Calculated properties

dried a-SiO2 slab with a free OH coverage of 1.4 nm⁻² and strained Si exposed at the surface, surface O atom (bonded to 2 Si, and to Al of the adsorbate; 0.8 Å below the adsorbate-free surface's top heavy atom) beside reacted AlCl3 (split into AlCl2 (on O) and Cl (on Si)), coverage 0.69 per nm² | r2SCAN on r2SCAN+rVV10 geometries (remark: one small patch, and a learned potential made the glass; the surface is metastable, as it has a lower form; other products may be lower) | ground-state partial charge on O from Bader analysis: -1.65 e | Bader charge on core-ionised O, counting the hole's positive charge: -0.97 e
HfO2 (amorphous, bare surface), surface O atom (bonded to 2 Hf; 0.4 Å below the surface's top heavy atom; one of 2 alike) | r2SCAN on r2SCAN+rVV10 geometries (remark: one small patch, and a learned potential made the glass) | ground-state partial charge on O from Bader analysis: -1.25 e | Bader charge on core-ionised O, counting the hole's positive charge: -0.72 e
α-Al2O3 (space group R-3c), F on O's site next to interstitial H, charge -2 | r²SCAN (remark: leaves out electrons in basins with no nucleus) | atoms-in-molecules (AIM) charge of one oxygen atom 3.5 Å from the defect's center: -1.68 e | atoms-in-molecules (AIM) charge of one oxygen atom 3.8 Å from the defect's center: -1.65 e